Within ωB97M-V//ωB97X-D3(BJ), gaseous Hf(NCO)4 (name: tetrakis(isocyanato)hafnium) (remark: not checked against measurements) is found to have a vertical IE of 11.18 eV, an adiabatic ionization potential of 10.77 eV, a vertical first electron affinity of 0.63 eV, an adiabatic electron affinity (AEA) of 1.23 eV and a vertical photodetachment energy of the anion of 2.63 eV.
Within CCSD(T)//ωB97X-D3(BJ), gaseous OsCl (name: osmium monochloride) (remark: not checked against measurements; includes a large, rough spin-orbit shift) is found to have a vertical IE of 8.59 eV, an adiabatic ionization potential of 8.59 eV, a vertical first electron affinity of 1.68 eV and an adiabatic electron affinity (AEA) of 1.91 eV.
gaseous CoBr3 (name: cobalt tribromide) was studied in CCSD(T)//ωB97X-D3(BJ) (remark: not checked against measurements), where its vertical IE equals 10.32 eV, its adiabatic ionization potential with rearrangement of the cation equals 9.82 eV and its adiabatic electron affinity (AEA) equals 4.40 eV.
Within PBE0-D3(BJ)//ωB97X-D3(BJ), gaseous OsOF2 (name: difluorooxoosmium) (remark: not checked against measurements) is found to have a vertical IE of 10.01 eV, an adiabatic ionization potential of 9.80 eV, a vertical first electron affinity of 1.71 eV, an adiabatic electron affinity (AEA) of 2.27 eV and a vertical photodetachment energy of the anion of 2.98 eV.
Within PBE0-D3(BJ)//ωB97X-D3(BJ), gaseous SiH3(hmds) (name: (bis(trimethylsilyl)amino)silane) (remark: not checked against measurements) is found to have a vertical IE of 8.50 eV and an adiabatic ionization potential of 8.09 eV.
Within B2GP-PLYP-D3(BJ)//ωB97X-D3(BJ), gaseous AsH2(vinyl) (name: vinylarsine) (remark: not checked against measurements) is found to have a vertical IE of 9.69 eV and an adiabatic ionization potential of 8.76 eV.
gaseous GaEt (name: ethylgallium) was studied in CCSD(T)//ωB97X-D3(BJ), where its vertical IE equals 7.69 eV.
Within B2GP-PLYP-D3(BJ)//ωB97X-D3(BJ), gaseous Zn(allyl)2 (name: bis(allyl)zinc) (remark: not checked against measurements) is found to have a vertical IE of 7.96 eV, an adiabatic ionization potential of 7.54 eV, an adiabatic electron affinity including structural rearrangement of the anion of 0.03 eV and a VDE of the anion after isomerisation of 0.73 eV.
Within B2GP-PLYP-D3(BJ)//ωB97X-D3(BJ), gaseous Al(OAc)2 (name: bis(acetato)aluminium) (remark: not checked against measurements) is found to have a vertical IE of 7.04 eV, an adiabatic ionization potential of 5.40 eV, a vertical first electron affinity of 0.24 eV, an adiabatic electron affinity including structural rearrangement of the anion of 1.18 eV and a VDE of the anion after isomerisation of 2.83 eV.
gaseous AlH(iPr) (name: hydrido(isopropyl)aluminium) was studied in PBE0-D3(BJ)//ωB97X-D3(BJ) (remark: not checked against measurements), where its vertical IE equals 7.17 eV, its vertical first electron affinity equals 0.58 eV, its adiabatic electron affinity (AEA) equals 0.94 eV and its vertical photodetachment energy of the anion equals 1.17 eV.
gaseous RuCpEt(CO)2 (name: dicarbonyl(cyclopentadienyl)(ethyl)ruthenium) was studied in B2GP-PLYP-D3(BJ)//ωB97X-D3(BJ) (remark: not checked against measurements; an electronic state is unsure), where its vertical IE equals 8.38 eV.
gaseous Si(GeH3)(OMe)3 (name: (germyl)trimethoxysilane) was studied in r²SCAN-D4//ωB97X-D3(BJ) (remark: not checked against measurements), where its vertical IE equals 9.14 eV and its adiabatic ionization potential equals 8.26 eV.
Within B2GP-PLYP-D3(BJ)//ωB97X-D3(BJ), gaseous Sc(SiH3)Cl2 (name: dichloro(silyl)scandium) (remark: not checked against measurements) is found to have a vertical IE of 9.17 eV, an adiabatic ionization potential with rearrangement of the cation of 8.03 eV, a vertical first electron affinity of 1.54 eV, an adiabatic electron affinity (AEA) of 1.83 eV and a vertical photodetachment energy of the anion of 2.09 eV.
Within B2GP-PLYP-D3(BJ)//ωB97X-D3(BJ), gaseous GaCl2(OCH2CF3) (name: dichloro(2,2,2-trifluoroethoxo)gallium) (remark: not checked against measurements) is found to have a vertical IE of 11.35 eV, an adiabatic ionization potential of 10.43 eV, an adiabatic electron affinity (AEA) of 1.84 eV and a vertical photodetachment energy of the anion of 3.54 eV.
Within PBE0-D3(BJ)//ωB97X-D3(BJ), gaseous ZrF2(OH)2 (name: difluorodihydroxozirconium) (remark: not checked against measurements) is found to have a vertical IE of 11.79 eV and an adiabatic ionization potential of 11.14 eV.
gaseous butyrolactone (name: γ-butyrolactone) was studied in CCSD(T)//ωB97X-D3(BJ), where its vertical IE equals 10.39 eV and its adiabatic ionization potential equals 10.03 eV.